Calculated properties

According to r²SCAN+rVV10, a Mn-on-Sc substitution (Mn<sub>Sc</sub>) (site 1 of 2) in O<sub>5</sub>Sc<sub>2</sub>Ti (Cmc2<sub>1</sub>, orthorhombic) (1 out of 12) has a M<sub>tot</sub> per cell of 4 μB and a largest local spin magnetic moment μ<sub>spin</sub> of 3.406 μB.
According to DFT-HSE06, a neutral Mo-on-Te antisite defect (Mo<sub>Te</sub>) in MoS<sub>3</sub>TaTe (Imm2, orthorhombic) (supercell size: 24 atoms, reference: pure elements) (remark: doubtful: it includes the strain energy of another functional's geometry) has a defect formation energy of 2.38 eV.